DFT results

Task: estimate the RPBE result for an indium-on-silicon substitution (site 1 of 2) in TiNiSi2 (space group Pmm2) (1 in 16).
Answer: density of states within about 0.4 eV of the Fermi level 0.539 states/eV per atom

Q: What does PBE give for cubic ZrC?
A: The density of states within about 0.4 eV of the Fermi level is 0.159 states/eV per atom and the highest zone-centre vibration of the computed cell is 532.7 cm⁻¹.

Q: What does PBEsol give for a gold-on-iron substitution in FeAl2O4 (space group I41/amd) (1 in 4) (remark: doubtful)?
A: The density of states within about 0.4 eV of the Fermi level is 0.301 states/eV per atom and the spin polarisation near the Fermi level is -30.68 %.

Task: estimate the PBEsol result for a neutral vacant germanium site (next to 1 Ge and 3 Si) in Sn3Ge2Si (space group P3m1) (24-atom cell).
Answer: density of states within about 0.4 eV of the Fermi level 0.302 states/eV per atom

Q: What does RPBE give for a manganese-on-titanium substitution in C14 Laves phase TiFe2 (8.33% Mn) (remark: doubtful)?
A: The density of states within about 0.4 eV of the Fermi level is 1.081 states/eV per atom, the spin polarisation near the Fermi level is -5.39 %, the net spin moment of the cell is 33.14 μB and the largest spin moment on one atom is 3.198 μB.

Q: What does PBEsol give for a neutral Ag vacancy (next to 12 Ag) in Ag3In (space group P-3m1) (36-atom cell)?
A: The density of states within about 0.4 eV of the Fermi level is 0.283 states/eV per atom.

Q: What does PBE give for a gallium-on-aluminum substitution in Sc2Al (space group P63/mmc) (1 in 12) (remark: doubtful)?
A: The density of states within about 0.4 eV of the Fermi level is 1.061 states/eV per atom.

Task: estimate the PBE result for Si substituting for Al in Ag2Cu2Al (space group R3m) (14.3% Si).
Answer: density of states within about 0.4 eV of the Fermi level 0.287 states/eV per atom

Task: estimate the r2SCAN result for a mercury-on-indium substitution in Ag6InSn (space group P4/mmm) (1 in 4).
Answer: density of states within about 0.4 eV of the Fermi level 0.292 states/eV per atom

Q: What does LDA (VWN) give for 1T-NbSe2 (space group P-3m1)?
A: The density of states within about 0.4 eV of the Fermi level is 0.542 states/eV per atom.

Task: estimate the r2SCAN result for the neutral oxygen self-interstitial in Sr3CuFe2O6 (space group P4/mmm) (48-atom cell).
Answer: density of states within about 0.4 eV of the Fermi level 0.234 states/eV per atom, spin polarisation near the Fermi level -45.86 % and largest spin moment on one atom 3.259 μB

Q: What does LDA (VWN) give for MoN (space group P63/mmc)?
A: The density of states within about 0.4 eV of the Fermi level is 0.404 states/eV per atom.